Calculated properties

RPBE run on W5TiGe2 (space group Pmma, #51), (001) facet, slab: large finished: adsorption energy of H by RPBE = 0.21 eV
RPBE run on Pd13Ir3Sb16 (space group P2/m, #10), (001) facet finished: adsorption energy of H by RPBE = -0.17 eV, adsorption energy of S by RPBE = -0.10 eV, adsorption energy of H less that of S by RPBE = -0.07 eV
RPBE run on Th3As5S (space group C2/m, #12), (001) facet finished: adsorption energy of H by RPBE = -0.01 eV, adsorption energy of OH by RPBE = -0.08 eV, adsorption energy of H less that of OH by RPBE = 0.07 eV
RPBE run on V4Ti3RhS14 (space group P1, #1), (001) facet finished: adsorption energy of H by RPBE = -0.05 eV
RPBE run on Al2GaNb (space group I4/mmm, #139), (112) facet, slab: large finished: adsorption energy of H by RPBE = -0.32 eV, adsorption energy of N by RPBE = -0.62 eV, adsorption energy of H less that of N by RPBE = 0.30 eV
RPBE run on WHfC2 (space group R-3m, #166), (10-14) facet finished: adsorption energy of H by RPBE = 0.09 eV
RPBE run on AlPd4 (space group I4/m, #87), (121) facet, slab: large finished: adsorption energy of H by RPBE = -0.33 eV, adsorption energy of O by RPBE = 0.71 eV, adsorption energy of H less that of O by RPBE = -1.04 eV
RPBE run on ScTiN2 (space group Fd-3m), (100) surface finished: adsorption energy of H by RPBE = 0.56 eV
RPBE run on GaNiCoMn (space group P4/nmm, #129), (100) facet finished: adsorption energy of H by RPBE = -0.70 eV, adsorption energy of N by RPBE = -0.62 eV, adsorption energy of H less that of N by RPBE = -0.08 eV